Task: estimate the r2SCAN result for Ga$_5$Au$_3$Sr$_2$ (Ibam, No. 72).
Answer: mean Bader basin volume (Sr) 18.9 Å³, mean Bader basin volume (Au) 27.3 Å³ and mean Bader basin volume (Ga) 18.4 Å³

Q: What does r2SCAN give for LaCo2In5 (Immm)?
A: The mean Bader basin volume (La) is 25.4 Å³, the mean Bader basin volume (Co) is 17.1 Å³ and the mean Bader basin volume (In) is 22.9 Å³.

Q: What does r²SCAN+rVV10 give for In$_5$AgSe$_8$ (C2, No. 5)?
A: The mean Bader basin volume (Ag) is 23.4 Å³, the mean Bader basin volume (In) is 21.1 Å³ and the mean Bader basin volume (Se) is 33.5 Å³.

Q: What does r2SCAN give for KRbCl$_2$F$_2$ (I4mm, No. 107)?
A: The mean Bader basin volume (Rb) is 25.0 Å³, the mean Bader basin volume (K) is 20.5 Å³, the mean Bader basin volume (Cl) is 28.7 Å³ and the mean Bader basin volume (F) is 16.8 Å³.

Q: What does r2SCAN give for GaCaN (P4/nmm, No. 129)?
A: The mean Bader basin volume (Ca) is 12.3 Å³, the mean Bader basin volume (Ga) is 18.0 Å³ and the mean Bader basin volume (N) is 17.3 Å³.

Task: estimate the r2SCAN result for Pd$_{14}$NbTi (P4/mmm, No. 123).
Answer: mean Bader basin volume (Ti) 9.4 Å³, mean Bader basin volume (Nb) 12.3 Å³ and mean Bader basin volume (Pd) 15.6 Å³

Task: estimate the r2SCAN result for IrNi$_9$Ti$_2$ (C2/m, No. 12).
Answer: mean Bader basin volume (Ti) 8.7 Å³, mean Bader basin volume (Ni) 11.5 Å³ and mean Bader basin volume (Ir) 16.8 Å³

Q: What does r²SCAN+rVV10 give for C$_2$H$_4$N$_5$NaO$_6$ (C2/c, No. 15)?
A: The mean Bader basin volume (Na) is 8.8 Å³, the mean Bader basin volume (C) is 5.4 Å³, the mean Bader basin volume (O) is 18.0 Å³, the mean Bader basin volume (N) is 10.6 Å³ and the mean Bader basin volume (H) is 2.1 Å³.

Task: estimate the r2SCAN result for Sn$_3$IrS (C2/c, No. 15).
Answer: mean Bader basin volume (Ir) 24.9 Å³, mean Bader basin volume (Sn) 22.4 Å³ and mean Bader basin volume (S) 27.0 Å³

Task: estimate the r²SCAN+U result for MnCaO$_2$ (Pmmn, No. 59).
Answer: mean Bader basin volume (Ca) 11.0 Å³, mean Bader basin volume (Mn) 10.3 Å³ and mean Bader basin volume (O) 13.9 Å³

Task: estimate the r2SCAN result for Al$_3$Pd$_2$Gd (P6/mmm, No. 191).
Answer: mean Bader basin volume (Gd) 18.0 Å³, mean Bader basin volume (Pd) 25.6 Å³ and mean Bader basin volume (Al) 12.2 Å³

Q: What does r2SCAN give for CdPd$_6$V (P4/mmm, No. 123)?
A: The mean Bader basin volume (V) is 9.9 Å³, the mean Bader basin volume (Pd) is 16.1 Å³ and the mean Bader basin volume (Cd) is 14.7 Å³.

Q: What does r²SCAN+rVV10 give for SnScTe$_3$ (P2$_1$/m, No. 11)?
A: The mean Bader basin volume (Sc) is 11.9 Å³, the mean Bader basin volume (Sn) is 23.5 Å³ and the mean Bader basin volume (Te) is 41.0 Å³.

Q: What does r2SCAN give for InZn$_2$Ca$_2$ (Cmmm, No. 65)?
A: The mean Bader basin volume (Ca) is 15.2 Å³, the mean Bader basin volume (Zn) is 25.0 Å³ and the mean Bader basin volume (In) is 40.0 Å³.

Task: estimate the r2SCAN result for Cu$_3$Ca$_4$Ge (Pmm2, No. 25).
Answer: mean Bader basin volume (Ca) 16.3 Å³, mean Bader basin volume (Cu) 30.9 Å³ and mean Bader basin volume (Ge) 35.2 Å³

Q: What does r2SCAN give for Ga$_2$Co$_2$Mg (P4/mbm, No. 127)?
A: The mean Bader basin volume (Mg) is 6.0 Å³, the mean Bader basin volume (Co) is 15.0 Å³ and the mean Bader basin volume (Ga) is 15.9 Å³.